Calculated properties

[optB88-vdW//rev-vdW-DF2] splitting of CHOH* into co-products CH* and OH* on the (10-11) face of ruthenium (remark: the same calculation in rev-vdW-DF2 missed its lab check): intrinsic activation energy of the surface step, from the adsorbed reactant = 0.23 eV
[optB88-vdW//rev-vdW-DF2] the reaction (Cp)* → cyclo[CCHCHCHCH]* + H* on Si-terminated Mo3Si(110) (remark: the same calculation in rev-vdW-DF2 missed its lab check): intrinsic activation energy of the surface step, from the adsorbed reactant = 1.05 eV
[rev-vdW-DF2] reaction cyclo[CH2CH2CH2CHCH]* → cyclo[CH2CH2CHCHCH]* + H* on Al-terminated γ-TiAl(110) (remark: this method missed its lab check): intrinsic activation energy of the surface step, from the adsorbed reactant = 1.15 eV, E_TS − E(gas-phase reactant) = 0.61 eV
[RPBE//rev-vdW-DF2] dissociation of adsorbed RhI2 into adsorbed RhI and I on Rh(111) (remark: the saddle has no imaginary mode on a rigid slab): intrinsic activation energy of the surface step, from the adsorbed reactant = 0.32 eV
[rev-vdW-DF2] surface dissociation step CH3C(CH)O* + * → CH3CCH* + O* on Al/Rh-terminated RhAl(110) (remark: this method missed its lab check): intrinsic activation energy of the surface step, from the adsorbed reactant = 0.81 eV
[RPBE//rev-vdW-DF2] dissociation of adsorbed CH3Cl into adsorbed CH3 and Cl on Mo(111): intrinsic activation energy of the surface step, from the adsorbed reactant = 0.59 eV, E_TS − E(gas-phase reactant) = 0.48 eV
[rev-vdW-DF2] reaction Ir(cyclo[CCH2CH2CHCHCH2CH2CH])(MeCp)* → Ir(MeCp)* + cyclo[CCH2CH2CHCHCH2CH2CH]* on Ir(111) precovered with 5.0 O per nm², cell cross-section 1.61 nm^2 (remark: this method missed its lab check on clean surfaces' barriers; only an estimate, as no saddle converged): intrinsic activation energy of the surface step, from the adsorbed reactant = 2.07 eV, reverse reaction barrier with respect to separately adsorbed products = 2.33 eV
[rev-vdW-DF2] reaction Ru(acac)2* → Ru(CH3C(O)CC(CH3)O)(acac)* + H* on Al-terminated RuAl(100), acac: acetylacetonate (remark: this method missed its lab check; the barrier may be too low, as DFT didn't follow the whole path): intrinsic activation energy of the surface step, from the adsorbed reactant = 1.96 eV
[optB88-vdW//rev-vdW-DF2] fragmentation of adsorbed COOH into CO and OH adspecies on Si-terminated NiSi2(111) (remark: the same calculation in rev-vdW-DF2 missed its lab check): intrinsic activation energy of the surface step, from the adsorbed reactant = 0.63 eV
[RPBE//rev-vdW-DF2] surface step CH2NH(ads) → CH2N(ads) + H(ads) on CsCl-structured RuSi(110) with mixed Ru/Si termination: intrinsic activation energy of the surface step, from the adsorbed reactant = 0.97 eV, E_TS − E(gas-phase reactant) = 0.58 eV
[rev-vdW-DF2] dissociation of adsorbed Al(CH3)2Br into Al(CH3)2* and Br* on Al-terminated Al3Ta(110) (remark: this method missed its lab check): intrinsic activation energy of the surface step, from the adsorbed reactant = 0.36 eV, E_TS − E(gas-phase reactant) = -1.19 eV
[r2SCAN+rVV10//rev-vdW-DF2] dissociation of adsorbed CH3C(O)NCH2 into adsorbed CH3C(O)NCH and H on Cu(111) (remark: the same calculation in rev-vdW-DF2 missed its lab check): intrinsic activation energy of the surface step, from the adsorbed reactant = 1.27 eV, E_TS − E(gas-phase reactant) = -0.53 eV
[rev-vdW-DF2] MoOI* → MoI* + O* on the Si-terminated (10-11) surface of hexagonal MoSi2 (remark: this method missed its lab check): intrinsic activation energy of the surface step, from the adsorbed reactant = 0.49 eV
[r2SCAN+rVV10//rev-vdW-DF2] dissociation of adsorbed CH2NH2 into CHNH2* and H* on Al-terminated Al3Ti(110) (remark: the same calculation in rev-vdW-DF2 missed its lab check): intrinsic activation energy of the surface step, from the adsorbed reactant = 1.06 eV
[RPBE//rev-vdW-DF2] SiI* → I* + Si* on the Si-terminated C54-TiSi2(111) surface (remark: the saddle is mainly another motion than the bond's breaking): intrinsic activation energy of the surface step, from the adsorbed reactant = 0.40 eV
[rev-vdW-DF2] reaction chain-C6* → 2 CCC* on Al/Ni-terminated NiAl(110), chain-C6: a chain of bare carbon atoms (remark: this method missed its lab check): intrinsic activation energy of the surface step, from the adsorbed reactant = 1.44 eV
[rev-vdW-DF2] reaction SiCl3CH3* → CH3* + SiCl3* on Si-terminated PtSi(011) (axes b < a < c) (remark: this method missed its lab check): intrinsic activation energy of the surface step, from the adsorbed reactant = 1.63 eV, E_TS − E(gas-phase reactant) = 1.22 eV
[rev-vdW-DF2] surface dissociation step AlF3* + * → AlF2* + F* on Al/Co-terminated CoAl(110) (remark: this method missed its lab check): intrinsic activation energy of the surface step, from the adsorbed reactant = 0.64 eV, E_TS − E(gas-phase reactant) = -1.21 eV
[rev-vdW-DF2] surface dissociation step SiI3* + * → SiI2* + I* on Ni/Si-terminated NiSi(111) (remark: this method missed its lab check): intrinsic activation energy of the surface step, from the adsorbed reactant = 0.04 eV
[r2SCAN+rVV10//rev-vdW-DF2] surface reaction Mo(NH)F5(ads) → Mo(HF)NF4(ads) on Mo/N-terminated β-Mo2N(001) (remark: the same calculation in rev-vdW-DF2 missed its lab check; may include the slab's own magnetism; a lower path, on which other bonds change too, may exist): intrinsic activation energy of the surface step, from the adsorbed reactant = 1.40 eV
[optB88-vdW//rev-vdW-DF2] the reaction CCCHCC* → CHCC* + C2* on Sc/Si-terminated ScSi(010) (axes c < a < b) (remark: the same calculation in rev-vdW-DF2 missed its lab check): intrinsic activation energy of the surface step, from the adsorbed reactant = 1.20 eV